Q: What does PBEsol+D3(BJ) give for Hg4TeSe3 in P-43m?
A: The cell volume per atom is 29.4 Å^3/atom.

Task: estimate the DFT (PBEsol) result for Ga3AlPAs3 in Amm2 (+0.75% biaxial strain in the (001) plane).
Answer: cell volume per atom 22.2 Å^3/atom